DFT results

## 3C-SiC (F-43m), C on Si's site next to C on Si's site, 3C polytype, charge +1, Cs symmetry, atom: the defect's C with the longer distance to its nearest C, with 4 C as neighbours
r2SCAN results
largest principal self-force constant with all other atoms frozen: 26.5 eV/Å²
second-largest eigenvalue of the single-atom Hessian (all other atoms frozen): 21.2 eV/Å²
self-force constant along the softest principal axis with the rest of the lattice frozen: 17.3 eV/Å²